Computed values

compound & case & functional & remark & binding energy (positive if bound) relative to interstitial F 8.9 Å into the GaAs (Fermi level at the VBM of GaAs) [eV] & binding energy (positive if bound) relative to interstitial F 8.9 Å into the GaAs (Fermi level at mid-gap of GaAs) [eV] & binding energy (positive if bound) relative to interstitial F 8.9 Å into the GaAs (Fermi level at the CBM of GaAs) [eV] \\
\hline
As dangling bond (backed by two Ga) with added F near the interface of Al2O3 on As-terminated GaAs(001) & 0.7 Å inside the GaAs from interface 1, where its top As-terminated (001) surface meets Al$_{2}$O$_{3}$ & DFT-r2SCAN & one site in one model; the site was built around H, so may be tight; a lower structure may be missing; the passivant doesn't stay bonded at the defect; the defect moves or rebonds away from this site; not checked against measurements & 2.58 & 2.58 & 2.08 \\